Relaxed structures from a DFT study of these cases:
- a Si vacancy with added H near the interface of HfSiO4 on Si(001)
- a Si vacancy near the interface of HfSiO4 on Si(001)

They can include metastable forms and reference structures, such as a clean host or a free molecule. Learned potentials proposed many of the starting structures, and made any amorphous part.

A periodic cell (H5Hf19O88Si122, charge +1), relaxed in r2SCAN:
234
Lattice="10.8885 0 0 0 10.8885 0 -1.2979 0.0441 32.6726" pbc="T T T"
O 9.209 1.413 0.14
O 1.17 3.922 0.057
O 3.555 6.796 0.064
Si 0.227 5.213 0.464
Si 4.795 5.764 0.459
Si 5.614 10.237 0.496
Si 8.075 2.488 0.639
Si 7.405 8.63 0.636
Si 10.317 0.337 0.693
Si 2.244 2.868 0.744
Si 2.533 7.911 0.752
Si 9.3 4.168 1.734
Si 6.458 1.23 1.784
Si 6.421 6.859 1.808
Si 3.81 4.129 1.901
Si 3.822 9.509 1.88
Si 9.166 9.55 1.88
Si 1.01 1.398 2.046
Si 1.079 6.706 2.072
Si 7.855 5.467 3.09
Si 5.153 2.668 3.153
Si 10.526 8.152 3.22
Si 2.43 10.867 3.232
Si 10.547 2.826 3.291
Si 5.099 8.124 3.302
Si 7.832 10.891 3.282
Si 2.475 5.4 3.389
Si 6.526 4.065 4.495
Si 3.77 1.365 4.574
Si 9.193 1.401 4.602
Si 9.157 6.796 4.562
Si 1.044 9.502 4.564
Si 6.475 9.514 4.625
Si 1.047 4.076 4.687
Si 3.79 6.792 4.704
Si 7.836 2.744 5.943
Si 10.576 10.892 5.914
Si 2.407 2.68 5.983
Si 5.179 5.388 5.951
Si 10.539 5.466 5.952
Si 7.831 8.143 5.964
Si 2.386 8.171 5.971
Si 5.109 10.89 5.952
Si 1.036 1.323 7.33
Si 6.478 1.369 7.291
Si 3.786 4.047 7.313
Si 9.194 4.09 7.314
Si 1.023 6.809 7.304
Si 6.489 6.775 7.335
Si 3.746 9.534 7.321
Si 9.22 9.521 7.281
Si 2.406 5.44 8.626
Si 7.839 10.878 8.621
Si -0.331 2.714 8.654
Si 5.128 2.685 8.689
Si 7.845 5.429 8.7
Si 5.098 8.149 8.665
Si -0.317 8.166 8.659
Si 2.391 10.864 8.705
Si 9.173 1.347 9.995
Si 1.052 4.086 9.982
Si 6.457 4.075 10.048
Si 3.733 6.79 10.031
Si 9.221 6.808 10.017
Si 6.481 9.524 9.996
Si 3.768 1.324 10.058
Si 1.044 9.48 10.055
Si 2.448 2.779 11.345
Si 7.837 8.165 11.342
Si -0.348 10.868 11.33
Si 7.806 2.685 11.377
Si 5.083 5.441 11.402
Si -0.292 5.453 11.351
Si 5.118 10.811 11.426
Si 2.367 8.091 11.45
Si 1.064 1.364 12.569
Si 9.228 4.058 12.637
Si 6.509 6.792 12.708
Si 9.165 9.534 12.708
Si 6.394 1.376 12.774
Si 3.687 4.173 12.814
Si 1.061 6.683 12.838
Si 3.801 9.383 12.822
Si 2.447 0.059 13.925
Si -0.254 2.718 13.923
Si 7.843 5.363 14.003
Si -0.411 8.108 14.038
Si 7.826 0.039 14.073
Si 5.06 2.797 14.148
Si 2.534 5.576 14.349
Si 5.229 8.012 14.3
Si 0.951 9.658 15.126
Si 9.176 1.497 15.249
Si 1.039 4.037 15.348
Si 3.592 1.465 15.44
Si 9.085 6.785 15.411
Si 6.402 4.203 15.512
Si 6.391 9.722 15.471
Si 5.292 6.331 16.051
Si -0.265 0.206 16.527
Si -0.555 5.189 16.539
H 7.199 8.962 16.645
Si 2.38 8.831 16.72
Si 1.915 2.436 16.846
Si 8.164 2.978 16.809
Si 4.755 10.867 16.756
Si 7.329 7.277 16.956
O 0.814 1.236 17.237
O 9.209 4.178 17.183
H 4.299 6.359 17.154
O 3.669 9.672 17.239
H 9.942 10.293 17.575
O 0.229 5.869 17.768
O 1.673 8.098 17.903
O 5.236 0.728 18.141
O 8.123 2.052 18.13
O 2.332 2.833 18.368
O 7.641 7.276 18.545
Hf 0.591 7.046 19.22
O 4.083 7.765 19.383
Si 4.745 0.985 19.658
O -0.201 0.428 19.846
O 3.154 0.543 19.809
O 10.017 8.524 19.786
Hf 8.905 1.698 19.944
Hf 1.568 2.087 20.069
O 9.839 5.84 20.109
O 2.056 6.17 20.134
O 5.078 2.457 20.236
O -0.093 3.226 20.219
O 7.599 0.347 20.322
O 4.481 5.146 20.306
Si 3.622 6.521 20.334
O 1.448 9.194 20.287
Hf 8.329 7.256 20.43
Hf 3.416 9.344 20.444
O 8.35 3.579 20.509
Si -0.069 9.801 20.487
O 5.27 10.56 20.566
Si 9.731 4.342 20.808
Si 4.298 3.688 21.03
O 2.748 3.272 21.077
O 7.646 8.967 21.321
Si 6.718 10.376 21.486
O 7.126 6.205 21.696
O 3.676 7.443 21.707
O 1.411 1.044 22.025
O 9.379 1.616 22.118
O -0.443 9.864 22.057
O 9.944 4.704 22.388
O 9.343 7.365 22.403
O 3.222 9.921 22.39
O 4.945 3.951 22.534
O 6.957 0.594 22.679
O 5.795 9.272 22.673
Si 2.674 0.481 22.927
O 3.85 1.528 22.983
Si 8.084 1.663 23.147
Hf 7.382 7.98 23.232
Si 9.698 6.042 23.287
Hf -0.16 0.362 23.355
O 7.41 3.107 23.412
Hf 6.638 5.001 23.363
Hf 4.209 8.267 23.475
O 5.684 6.919 23.843
O 8.277 5.952 24.123
O 2.187 7.942 24.071
O 0.096 6.191 24.222
O 1.841 0.173 24.289
Hf 4.64 2.758 24.311
O 8.946 0.978 24.379
O 7.856 9.127 24.687
Si 1.396 6.809 24.939
O 5.679 1.285 25.045
O -0.215 9.962 24.975
O 5.69 4.432 25.2
O 2.483 5.637 25.238
O 3.996 9.328 25.242
O 3.052 3.109 25.412
Hf 1.768 9.45 25.811
Hf 8.893 10.303 25.84
O 1.013 7.673 26.247
Si 2.545 4.386 26.271
Si 5.937 1.111 26.612
Si 4.548 9.322 26.776
O 7.473 0.686 26.928
O -1.035 1.161 26.97
O 1.08 4.291 26.973
O 5.662 8.193 27.102
O 5.092 10.77 27.18
O 5.652 2.529 27.291
Hf 5.737 4.46 27.289
O 1.182 10.589 27.3
O 8.994 9.149 27.431
O 3.605 4.633 27.495
O 3.165 9.122 27.569
O 7.648 4.741 27.783
Si 0.212 0.78 27.871
O 1.151 2.017 28.417
Hf 8.412 1.104 28.708
O 5.191 6.173 28.683
Si 5.809 7.676 28.667
Hf 0.609 4.099 28.824
O 9.579 3.206 28.917
Si 8.486 8.887 28.938
Si 8.666 4.603 29.036
O 7.394 7.679 29.034
O 3.562 0.859 29.1
O -0.904 5.61 29.097
O -0.594 0.326 29.232
O 5.275 3.835 29.537
O 7.845 10.267 29.475
Si 2.326 1.701 29.608
O 4.918 8.604 29.619
Hf 3.679 5.059 29.738
O 1.633 5.721 29.669
Hf 3.347 9.8 29.736
O 7.162 2.078 29.789
O -1.071 8.513 29.848
O 2.417 3.314 29.925
O 1.626 8.768 29.976
O 7.738 4.541 30.373
Hf 0.195 7.023 30.446
Si 6.549 3.401 30.451
O 1.592 0.655 30.619
Hf 0.194 10.1 30.779
O 3.979 5.38 31.62
O 3.838 10.269 31.614
O -0.957 6.103 31.74
H 6.513 8.275 31.933
O 6.081 3.178 31.97
O -1.067 10.797 32.049
O 0.381 8.435 32.097
H 1.648 2.206 32.326

A periodic cell (H5Hf19O88Si122, charge +2, net moment 1 μB), relaxed in HSE06:
234
Lattice="10.8885 0 0 0 10.8885 0 -1.2979 0.0441 32.6726" pbc="T T T"
O 1.161 3.917 0.093
O 3.564 6.794 0.102
O 9.212 1.406 0.166
Si 0.224 5.211 0.482
Si 4.797 5.758 0.475
Si 5.612 10.233 0.516
Si 8.078 2.483 0.647
Si 10.317 0.331 0.715
Si 7.399 8.631 0.661
Si 2.238 2.865 0.764
Si 2.533 7.906 0.764
Si 9.3 4.164 1.744
Si 6.46 1.226 1.792
Si 6.421 6.854 1.823
Si 3.809 4.125 1.914
Si 3.822 9.502 1.897
Si 9.161 9.548 1.899
Si 1.008 1.393 2.065
Si 1.077 6.705 2.085
Si 7.856 5.462 3.096
Si 5.154 2.662 3.157
Si 10.523 8.148 3.228
Si 2.431 10.861 3.241
Si 10.543 2.824 3.299
Si 5.099 8.117 3.31
Si 7.829 10.89 3.29
Si 2.475 5.396 3.395
Si 6.527 4.059 4.493
Si 3.773 1.359 4.576
Si 9.192 1.398 4.604
Si 9.157 6.791 4.563
Si 1.043 9.497 4.565
Si 6.474 9.509 4.626
Si 1.048 4.073 4.688
Si 3.79 6.786 4.707
Si 7.835 2.738 5.939
Si 5.181 5.379 5.943
Si 10.54 5.462 5.947
Si 5.111 10.886 5.948
Si 10.575 10.886 5.907
Si 2.408 2.675 5.976
Si 7.831 8.138 5.959
Si 2.385 8.165 5.965
Si 1.036 1.317 7.316
Si 6.481 1.362 7.284
Si 3.79 4.038 7.302
Si 9.197 4.084 7.302
Si 1.023 6.806 7.295
Si 6.487 6.769 7.322
Si 3.747 9.527 7.309
Si 9.22 9.517 7.271
Si -0.333 2.703 8.637
Si 2.41 5.435 8.603
Si 5.101 8.146 8.649
Si -0.317 8.163 8.643
Si 7.841 10.872 8.61
Si 5.129 2.676 8.676
Si 7.843 5.421 8.676
Si 2.387 10.856 8.683
Si 1.058 4.079 9.95
Si 3.774 1.3 10.032
Si 9.175 1.34 9.982
Si 6.467 4.064 10.025
Si 3.733 6.785 10.004
Si 9.211 6.808 9.986
Si 1.039 9.484 10.035
Si 6.484 9.516 9.98
Si 2.437 2.747 11.298
Si -0.316 5.425 11.295
Si 7.841 8.161 11.324
Si -0.35 10.864 11.319
Si 7.805 2.672 11.359
Si 5.107 5.453 11.359
Si 2.378 8.104 11.413
Si 5.121 10.797 11.409
Si 1.074 1.351 12.558
Si 9.23 4.046 12.614
Si 3.762 4.099 12.725
Si 0.997 6.732 12.746
Si 6.525 6.782 12.688
Si 9.157 9.533 12.695
Si 6.4 1.357 12.755
Si 3.808 9.369 12.809
Si 2.466 0.056 13.906
Si -0.275 2.69 13.895
Si 7.848 5.345 13.977
Si -0.433 8.106 14.028
Si 7.809 0.02 14.066
Si 5.087 2.777 14.141
Si 2.344 5.357 14.082
Si 5.234 7.972 14.274
Si 0.942 9.667 15.078
Si 9.146 1.495 15.239
Si 3.603 1.468 15.424
Si 0.98 3.986 15.383
Si 9.067 6.774 15.385
Si 6.429 4.186 15.496
Si 6.361 9.692 15.467
Si 5.361 6.3 16.058
Si -0.287 0.197 16.479
Si -0.578 5.212 16.551
H 7.192 8.961 16.643
Si 1.923 2.397 16.845
Si 8.168 2.974 16.814
Si 2.296 8.976 16.777
Si 4.756 10.888 16.768
Si 7.345 7.287 16.956
H 4.267 6.286 17.063
O 0.834 1.185 17.16
O 9.193 4.192 17.169
O 3.637 9.724 17.244
H 9.944 10.268 17.529
O 0.217 5.902 17.754
O 1.647 8.099 17.869
O 5.235 0.742 18.147
O 8.143 2.05 18.125
O 2.3 2.793 18.363
O 7.652 7.289 18.53
Hf 0.594 7.053 19.237
O 4.088 7.786 19.385
Si 4.755 1 19.673
O -0.195 0.43 19.837
O 3.169 0.56 19.83
O 10.035 8.53 19.788
Hf 8.913 1.698 19.963
Hf 1.586 2.102 20.12
O 9.858 5.848 20.107
O 2.075 6.19 20.126
O 5.085 2.478 20.233
O -0.077 3.233 20.236
O 7.599 0.357 20.33
O 4.497 5.173 20.321
Si 3.636 6.545 20.341
O 1.465 9.2 20.262
Hf 8.334 7.262 20.445
O 8.371 3.589 20.494
Hf 3.434 9.356 20.475
Si -0.05 9.808 20.485
O 5.28 10.573 20.57
Si 9.744 4.35 20.811
Si 4.321 3.711 21.042
O 2.771 3.305 21.079
O 7.653 8.974 21.319
Si 6.727 10.381 21.497
O 7.144 6.218 21.699
O 3.681 7.476 21.706
O 1.422 1.055 22.035
O 9.38 1.616 22.118
O -0.412 9.874 22.051
O 9.948 4.717 22.386
O 9.352 7.372 22.39
O 3.229 9.937 22.411
O 4.966 3.958 22.541
O 6.972 0.596 22.687
O 5.804 9.279 22.668
Si 2.679 0.495 22.948
O 3.842 1.55 22.999
Si 8.094 1.667 23.156
Hf 7.393 7.99 23.238
Si 9.709 6.055 23.283
Hf -0.155 0.361 23.369
O 7.43 3.114 23.413
Hf 6.654 5.003 23.386
Hf 4.22 8.278 23.497
O 5.699 6.93 23.84
O 8.292 5.973 24.119
O 2.211 7.935 24.083
O 0.112 6.204 24.203
O 1.835 0.183 24.296
Hf 4.635 2.774 24.332
O 8.962 0.985 24.381
O 7.871 9.134 24.688
Si 1.402 6.811 24.944
O -0.217 9.972 24.978
O 5.671 1.299 25.054
O 5.701 4.438 25.201
O 2.476 5.637 25.256
O 3.996 9.333 25.256
O 3.052 3.122 25.429
Hf 1.764 9.455 25.826
Hf 8.892 10.308 25.856
O 1.006 7.68 26.239
Si 2.542 4.391 26.291
Si 5.935 1.119 26.618
Si 4.539 9.337 26.794
O 7.467 0.686 26.933
O -1.048 1.157 26.991
O 1.082 4.288 26.991
O 5.643 8.203 27.119
O 5.084 10.785 27.186
O 5.658 2.54 27.29
Hf 5.737 4.469 27.311
O 1.16 10.592 27.303
O 8.985 9.155 27.445
O 3.606 4.639 27.509
O 3.151 9.145 27.575
O 7.646 4.747 27.799
Si 0.201 0.781 27.889
O 1.142 2.014 28.431
Hf 8.405 1.106 28.719
O 5.18 6.179 28.695
Si 5.792 7.683 28.68
Hf 0.601 4.096 28.836
O 9.572 3.206 28.924
Si 8.477 8.892 28.949
Si 8.662 4.599 29.049
O 7.376 7.696 29.044
O 3.55 0.858 29.123
O -0.908 5.602 29.116
O -0.602 0.331 29.249
O 5.279 3.847 29.547
O 7.844 10.272 29.487
Si 2.314 1.698 29.621
O 4.897 8.605 29.629
O 1.623 5.715 29.688
O 7.156 2.083 29.795
Hf 3.67 5.055 29.756
Hf 3.335 9.806 29.764
O 2.407 3.309 29.932
O -1.083 8.511 29.861
O 1.611 8.776 29.988
O 7.737 4.539 30.385
Si 6.549 3.403 30.461
Hf 0.181 7.018 30.456
O 1.584 0.649 30.629
Hf 0.18 10.095 30.79
O 3.969 5.373 31.638
O 3.831 10.266 31.64
O -0.955 6.097 31.763
O 6.089 3.173 31.979
H 6.511 8.277 31.96
O 0.389 8.424 32.107
O -1.063 10.781 32.083
H 1.631 2.206 32.339

A periodic cell (H5Hf19O88Si122, charge +1), relaxed in HSE06:
234
Lattice="10.8885 0 0 0 10.8885 0 -1.2979 0.0441 32.6726" pbc="T T T"
O 1.16 3.893 0.109
O 3.568 6.773 0.112
O 9.222 1.379 0.169
Si 4.8 5.731 0.448
Si 0.223 5.193 0.469
Si 5.596 10.202 0.472
Si 8.084 2.458 0.635
Si 10.328 0.299 0.703
Si 2.524 7.888 0.735
Si 7.395 8.607 0.656
Si 2.24 2.842 0.771
Si 9.3 4.139 1.745
Si 6.456 1.197 1.773
Si 6.417 6.825 1.817
Si 3.815 4.107 1.913
Si 3.816 9.477 1.884
Si 9.158 9.528 1.898
Si 1.008 1.367 2.069
Si 1.074 6.692 2.072
Si 7.853 5.437 3.1
Si 5.157 2.636 3.155
Si 10.522 8.128 3.233
Si 2.432 10.834 3.247
Si 10.542 2.8 3.306
Si 5.091 8.091 3.307
Si 7.823 10.869 3.289
Si 2.472 5.383 3.389
Si 6.526 4.032 4.505
Si 3.774 1.336 4.582
Si 9.189 1.375 4.616
Si 9.154 6.77 4.569
Si 1.041 9.475 4.583
Si 6.469 9.482 4.628
Si 1.051 4.055 4.691
Si 3.783 6.762 4.721
Si 10.573 10.868 5.933
Si 2.408 2.654 5.986
Si 7.834 2.716 5.962
Si 5.174 5.348 5.963
Si 10.539 5.443 5.955
Si 2.384 8.146 5.993
Si 7.828 8.116 5.971
Si 5.109 10.86 5.961
Si 1.04 1.304 7.342
Si 6.481 1.33 7.307
Si 3.788 3.998 7.335
Si 9.205 4.065 7.321
Si 6.482 6.746 7.336
Si 1.01 6.783 7.319
Si 3.748 9.514 7.342
Si 9.207 9.5 7.295
Si 2.397 5.402 8.622
Si 5.119 2.615 8.722
Si -0.329 2.689 8.674
Si 7.841 5.401 8.697
Si 5.112 8.128 8.678
Si -0.323 8.162 8.675
Si 2.397 10.852 8.725
Si 7.834 10.852 8.656
Si 9.18 1.323 10.019
Si 1.071 4.047 10.001
Si 6.504 3.997 10.038
Si 3.71 6.777 10.002
Si 9.208 6.782 10.013
Si 6.474 9.496 10.043
Si 3.791 1.24 10.135
Si 1.033 9.491 10.069
Si -0.317 5.419 11.325
Si 5.054 5.38 11.321
Si 7.802 2.617 11.432
Si 2.457 2.721 11.376
Si 2.367 8.095 11.428
Si 7.875 8.196 11.399
Si -0.35 10.868 11.377
Si 5.118 10.699 11.562
Si 6.64 6.562 12.494
Si 1.088 1.333 12.635
Si 9.238 4.036 12.631
Si 0.972 6.755 12.749
Si 3.776 4.093 12.799
Si 9.202 9.553 12.811
Si 6.426 1.29 12.868
Si 3.764 9.208 12.975
Si -0.17 2.79 13.96
Si 7.858 5.352 14.042
Si 2.42 10.868 14.024
Si 2.487 5.591 14.098
Si -0.336 8.165 14.123
Si 5.116 2.754 14.211
Si 7.849 10.889 14.22
Si 3.909 7.378 14.921
Si 9.265 1.542 15.26
Si 1.119 4.146 15.406
Si 9.05 6.857 15.37
Si 1.047 9.605 15.403
Si 3.647 1.389 15.464
Si 6.495 4.157 15.558
Si 6.961 9.897 16.221
Si 5.524 6.213 16.266
Si -0.52 5.355 16.523
Si -0.197 0.279 16.575
Si 2.762 8.647 16.715
Si 8.293 3.048 16.789
Si 4.914 10.9 16.848
Si 2.019 2.491 16.859
Si 7.332 7.612 16.853
O 0.88 1.341 17.246
O 9.346 4.251 17.165
H 7.806 10.577 17.243
H 4.672 6.043 17.482
O 3.841 9.742 17.478
O 0.254 6.254 17.609
H 9.979 10.445 17.646
O 5.273 0.982 18.117
O 8.175 2.143 18.098
O 2.194 8.096 18.13
O 2.368 2.982 18.352
O 7.618 7.433 18.453
Hf 0.632 7.226 19.23
Si 4.769 1.086 19.638
O 3.15 0.71 19.667
O 9.929 8.593 19.713
O -0.319 0.506 19.8
Hf 3.258 9.473 19.895
Hf 8.839 1.777 19.953
Hf 1.543 2.172 20.024
O 9.858 5.929 19.991
O -0.105 3.304 20.14
O 4.193 7.784 20.052
O 1.294 9.28 20.137
O 4.372 5.104 20.229
O 7.514 0.43 20.279
O 5.105 2.51 20.278
O 1.978 6.313 20.262
Hf 8.264 7.298 20.338
O 8.349 3.695 20.442
Si -0.209 9.884 20.426
O 5.212 10.587 20.437
Si 9.739 4.442 20.712
Si 3.542 6.428 20.691
Si 4.264 3.701 21.024
O 2.719 3.268 21.1
O 7.603 9.01 21.225
Si 6.639 10.389 21.412
O 7.082 6.254 21.647
O 1.396 1.008 21.881
O 3.155 9.799 22.012
O -0.534 9.913 21.999
O 9.334 1.667 22.084
O 9.978 4.775 22.285
O 3.622 6.64 22.268
O 9.306 7.398 22.321
O 4.911 3.946 22.516
O 6.931 0.579 22.635
O 5.74 9.268 22.566
Si 2.671 0.335 22.698
O 3.838 1.387 22.909
Si 8.031 1.678 23.111
Si 9.679 6.08 23.204
Hf 7.357 8.028 23.159
Hf -0.175 0.393 23.29
Hf 6.587 5.057 23.337
Hf 4.152 8.215 23.326
O 7.353 3.12 23.355
O 5.748 6.987 23.87
O 8.272 5.944 24.04
O 2.113 8 24.027
O 1.852 10.913 24.072
Hf 4.576 2.713 24.2
O 0.06 6.223 24.161
O 8.923 0.999 24.329
O 7.863 9.153 24.629
Si 1.356 6.834 24.88
O -0.228 10.033 24.927
O 5.67 1.328 25.009
O 5.647 4.399 25.163
O 2.434 5.669 25.226
O 3.978 9.23 25.172
O 3.019 3.133 25.328
Hf 1.75 9.448 25.712
Hf 8.87 10.321 25.787
Si 2.524 4.394 26.217
O 0.969 7.7 26.188
Si 5.913 1.107 26.568
Si 4.523 9.287 26.702
O 7.445 0.675 26.9
O 1.073 4.263 26.942
O -1.063 1.167 26.957
O 5.634 8.173 27.077
O 5.058 10.749 27.078
Hf 5.714 4.43 27.218
O 1.193 10.637 27.198
O 5.64 2.503 27.295
O 8.974 9.17 27.397
O 3.589 4.608 27.452
O 3.155 9.123 27.53
Si 0.201 0.767 27.825
O 7.625 4.713 27.751
O 1.122 2 28.41
O 5.178 6.14 28.65
Si 5.785 7.649 28.628
Hf 8.399 1.085 28.67
Hf 0.592 4.078 28.783
O 9.562 3.192 28.887
Si 8.467 8.882 28.894
Si 8.64 4.578 28.999
O 7.369 7.68 28.992
O 3.524 0.826 29.096
O -0.93 5.587 29.078
O -0.596 0.286 29.184
O 7.841 10.256 29.459
Si 2.294 1.678 29.595
O 5.252 3.805 29.557
O 4.89 8.555 29.599
Hf 3.672 5.026 29.709
O 1.606 5.697 29.653
Hf 3.333 9.761 29.685
O 7.168 2.059 29.78
O -1.099 8.487 29.819
O 2.396 3.291 29.899
O 1.594 8.766 29.936
O 7.721 4.524 30.343
Si 6.546 3.376 30.434
Hf 0.154 6.989 30.406
O 1.554 0.654 30.62
Hf 0.174 10.079 30.744
O 3.951 5.356 31.607
O 3.815 10.222 31.601
O -0.955 6.065 31.745
O 6.112 3.152 31.967
H 6.521 8.241 31.964
O 0.397 8.393 32.066
O -1.056 10.745 32.074
H 1.633 2.18 32.347

A periodic cell (H5Hf19O88Si122, net moment 1 μB), relaxed in HSE06:
234
Lattice="10.8885 0 0 0 10.8885 0 -1.2979 0.0441 32.6726" pbc="T T T"
O 1.175 3.905 0.111
O 3.577 6.782 0.107
O 9.236 1.389 0.169
Si 0.234 5.2 0.479
Si 4.81 5.74 0.453
Si 5.608 10.211 0.476
Si 8.098 2.466 0.641
Si 10.34 0.308 0.708
Si 2.535 7.896 0.74
Si 7.408 8.618 0.663
Si 2.255 2.853 0.779
Si 6.469 1.207 1.78
Si 9.311 4.147 1.754
Si 6.43 6.833 1.82
Si 3.828 4.118 1.922
Si 3.827 9.486 1.887
Si 9.172 9.539 1.907
Si 1.022 1.374 2.072
Si 1.085 6.703 2.079
Si 7.865 5.447 3.111
Si 5.171 2.647 3.166
Si 10.535 8.139 3.244
Si 10.557 2.807 3.313
Si 5.104 8.098 3.31
Si 2.445 10.844 3.255
Si 7.836 10.881 3.299
Si 2.484 5.394 3.398
Si 6.539 4.043 4.52
Si 3.788 1.345 4.593
Si 9.202 1.387 4.629
Si 9.167 6.78 4.581
Si 1.055 9.486 4.596
Si 6.48 9.491 4.634
Si 1.063 4.065 4.7
Si 3.799 6.773 4.729
Si 10.585 10.878 5.947
Si 2.421 2.665 5.997
Si 7.849 2.727 5.978
Si 5.186 5.361 5.979
Si 10.553 5.452 5.968
Si 7.838 8.127 5.982
Si 2.403 8.156 6.004
Si 5.124 10.866 5.97
Si 6.494 1.335 7.317
Si 9.214 4.083 7.341
Si 1.032 6.792 7.328
Si 9.218 9.508 7.309
Si 1.054 1.317 7.357
Si 3.803 4.005 7.351
Si 6.493 6.761 7.355
Si 3.765 9.523 7.358
Si 2.417 5.414 8.64
Si 5.141 2.621 8.732
Si -0.316 2.703 8.687
Si 7.853 5.421 8.718
Si 5.122 8.141 8.704
Si -0.307 8.164 8.676
Si 2.414 10.865 8.741
Si 7.842 10.857 8.675
Si 9.185 1.34 10.03
Si 6.488 4.027 10.049
Si 1.081 4.064 10.018
Si 3.73 6.778 10.034
Si 9.215 6.822 10.029
Si 1.04 9.5 10.071
Si 6.492 9.504 10.078
Si 3.811 1.252 10.155
Si -0.317 5.439 11.328
Si 7.807 2.648 11.426
Si 2.479 2.741 11.39
Si 5.112 5.419 11.354
Si 2.365 8.105 11.435
Si 7.875 8.176 11.424
Si -0.336 10.882 11.38
Si 5.122 10.699 11.598
Si 1.112 1.337 12.639
Si 9.239 4.061 12.641
Si 6.515 6.73 12.658
Si 3.789 4.136 12.8
Si 0.966 6.772 12.763
Si 9.2 9.577 12.805
Si 6.434 1.327 12.873
Si 3.743 9.196 13.01
Si -0.156 2.809 13.926
Si 7.854 5.385 13.999
Si 2.418 10.87 14.039
Si 2.475 5.598 14.121
Si -0.343 8.196 14.134
Si 7.9 0.081 14.224
Si 5.118 2.79 14.221
H 5.785 9.057 14.81
Si 3.879 7.403 14.931
Si 9.289 1.619 15.272
Si 1.097 4.152 15.404
Si 9.048 6.862 15.361
Si 1.021 9.642 15.438
Si 3.639 1.416 15.469
Si 6.507 4.21 15.548
Si 6.67 9.721 15.833
Si 5.519 6.261 16.256
Si -0.524 5.379 16.527
Si -0.225 0.328 16.594
Si 2.75 8.667 16.712
Si 4.916 0.038 16.839
Si 8.286 3.104 16.792
Si 7.349 7.653 16.844
Si 2.004 2.507 16.858
O 9.338 4.298 17.215
O 0.871 1.357 17.319
H 4.691 6.07 17.487
O 3.847 9.763 17.494
O 0.281 6.277 17.605
H 9.867 10.511 17.625
O 5.333 0.964 18.121
O 8.176 2.155 18.083
O 2.212 8.146 18.169
O 2.387 3.008 18.344
O 7.63 7.496 18.451
Hf 0.637 7.237 19.229
O 3.166 0.709 19.644
Si 4.787 1.079 19.627
O 9.937 8.601 19.716
O -0.315 0.51 19.799
Hf 3.254 9.462 19.816
Hf 8.842 1.787 19.927
Hf 1.543 2.162 19.977
O 9.859 5.937 19.982
O -0.102 3.306 20.123
O 4.2 7.789 20.074
O 4.368 5.105 20.229
O 1.3 9.29 20.158
O 7.525 0.438 20.273
O 5.11 2.508 20.269
O 1.98 6.319 20.265
Hf 8.271 7.313 20.323
O 8.353 3.701 20.435
Si -0.202 9.892 20.43
O 5.222 10.586 20.434
Si 9.746 4.446 20.697
Si 3.542 6.429 20.696
Si 4.256 3.694 21.009
O 2.716 3.251 21.079
O 7.611 9.019 21.222
Si 6.644 10.397 21.403
O 7.083 6.264 21.637
O 1.399 1.004 21.865
O 3.168 9.798 21.999
O -0.542 9.921 22.002
O 9.342 1.68 22.077
O 9.989 4.78 22.271
O 3.621 6.631 22.277
O 9.308 7.402 22.319
O 4.905 3.943 22.505
O 6.936 0.588 22.627
O 5.752 9.278 22.566
Si 2.676 0.329 22.675
O 3.837 1.387 22.907
Si 8.036 1.69 23.099
Si 9.679 6.081 23.194
Hf 7.358 8.036 23.15
Hf -0.169 0.409 23.274
O 7.35 3.129 23.343
Hf 6.58 5.071 23.314
Hf 4.143 8.233 23.297
O 5.75 6.995 23.855
O 8.272 5.936 24.029
O 2.106 8.007 24.015
O 1.857 10.914 24.056
Hf 4.579 2.715 24.186
O 0.057 6.224 24.159
O 8.925 1.012 24.322
O 7.871 9.152 24.63
Si 1.353 6.842 24.872
O -0.223 10.049 24.92
O 5.678 1.337 25.004
O 5.648 4.406 25.157
O 2.432 5.679 25.225
O 3.978 9.228 25.161
O 3.024 3.143 25.32
Hf 1.751 9.459 25.695
Hf 8.875 10.333 25.775
Si 2.531 4.402 26.212
O 0.966 7.712 26.178
Si 5.917 1.113 26.562
Si 4.524 9.288 26.691
O 7.45 0.685 26.898
O 1.082 4.267 26.943
O -1.056 1.178 26.957
O 5.636 8.175 27.067
O 5.064 10.751 27.064
Hf 5.719 4.434 27.205
O 1.206 10.654 27.183
O 5.639 2.507 27.292
O 3.597 4.616 27.446
O 8.986 9.187 27.392
O 3.16 9.129 27.525
O 7.632 4.714 27.744
Si 0.21 0.773 27.82
O 1.128 2.006 28.412
O 5.189 6.143 28.646
Si 5.793 7.654 28.619
Hf 8.409 1.088 28.667
Hf 0.599 4.085 28.784
O 9.569 3.196 28.886
Si 8.479 8.889 28.888
Si 8.646 4.581 28.994
O 7.38 7.688 28.977
O 3.53 0.833 29.095
O -0.924 5.59 29.076
O -0.585 0.285 29.178
O 7.851 10.261 29.458
Si 2.3 1.684 29.596
O 5.256 3.808 29.561
O 4.902 8.559 29.592
Hf 3.683 5.031 29.711
O 1.612 5.703 29.653
Hf 3.345 9.767 29.688
O 7.176 2.065 29.773
O -1.089 8.49 29.815
O 2.404 3.298 29.897
O 1.607 8.776 29.936
O 7.727 4.53 30.337
Si 6.554 3.38 30.434
Hf 0.162 6.994 30.414
O 1.56 0.663 30.623
Hf 0.183 10.085 30.747
O 3.957 5.366 31.606
O 3.831 10.229 31.599
O -0.947 6.069 31.746
O 6.126 3.156 31.967
H 6.535 8.258 31.968
O 0.406 8.399 32.065
O -1.048 10.754 32.071
H 1.649 2.198 32.351
